Calculated properties

Mn_Zr in monoclinic zirconium oxide (P21/c, No. 14) (substituted fraction x = 1/8) was studied in HSE06 hybrid DFT, where its unit-cell parameter a equals 5.118 Å, its b equals 5.100 Å, its lattice parameter c equals 5.319 Å, its mean distance between the dopant and its 7 nearest neighbours equals 2.092 Å and its relative change in mean atomic volume equals -2.288 %.

Ge substituting for As (site 4 of 4) in BiAs2S4 (P1) (1 in 8) was studied in r2SCAN meta-GGA, where its unit-cell parameter a equals 7.242 Å, its b equals 7.315 Å, its lattice parameter c equals 8.085 Å and its relative change in mean atomic volume equals -0.703 %.

Within r2SCAN meta-GGA, P_Te in B3 beryllium telluride (substituted fraction x = 1/27) is found to have a unit-cell parameter a of 5.630 Å, a mean distance between the dopant and its 4 nearest neighbours of 2.160 Å and a relative change in mean atomic volume of -1.474 %.

Within r2SCAN meta-GGA, Nb8Al (Fmmm, No. 69) is found to have a unit-cell parameter a of 4.617 Å, a b of 9.823 Å and a lattice parameter c of 14.13 Å.